Compound  Symmetry  Case  Method  Result
Pd<sub>5</sub>Hg<sub>3</sub>  No. 65  -  DFT (r2SCAN)  calculated density 13.97 g/cm^3; energy above the convex hull of competing phases -5 meV/atom; atomization energy per atom 2.95 eV/atom; density of states at the Fermi level 0.29 per eV per atom
In3AlAs4  P-43m  -  r2SCAN+rVV10  formation energy per atom -0.4 eV/atom
LiNdBi  No. 62  (2 1 0) facet  r2SCAN+rVV10  E<sub>surf</sub> 0.9 J/m^2
CsBi<sub>2</sub>Br<sub>7</sub>  No. 2  -  r2SCAN+rVV10  net magnetization 0.0 Bohr magnetons per atom
MgAg<sub>2</sub>Au  No. 139  (1 1 1) facet  DFT (r2SCAN)  E<sub>vac</sub> − E<sub>F</sub> 4.2 eV
TiGeTe4  Cmc21  (010) surface, slab: large  learned potential, on a structure that it relaxed and DFT didn't  E<sub>ads</sub>(H) from an ML potential on its own relaxed geometry without DFT relaxation 1.05 eV
Sc2SbS  R-3m  -  r2SCAN+rVV10  weighted surface energy of the Wulff shape 0.67 J/m^2; dominant facet family's share of the equilibrium crystal shape (ECS) area 100 %; equilibrium crystal shape (ECS) flatness 1; Wulff shape elongation 1.03; nanoparticle formation energy (size 5 nm) -1.451 eV/atom
ordered GaSb<sub>0.5</sub>P<sub>0.5</sub>  No. 115  -  DFT (r2SCAN)  bulk elastic modulus 67 GPa